Calculated properties

crystal  space group  functional  remark  formation energy per atom [eV atom⁻¹]
AgCuZrS3  Cmcm  PET-OMat-S (machine-learned potential)  -  -0.80
ScPb2BiO6  Amm2  DFT (PBEsol)  -  -1.66
FeNbS4  P-6m2  rVV10  -  -0.75
Hg2Mn3O5  I4/mmm  DFT (PBEsol)  -  -1.00
hafnium germanate (HfGeO4)  P-42_1m  DFT (PBE)  -  -2.44
RuCoNiGe6  C2/c  DFT (PBE)  -  -0.13
HgZrO2Se  P4/mmm  DFT-LDA  -  -1.92
Na2NiO2  I4/mmm  DFT (PBEsol)  not the ground state  -1.14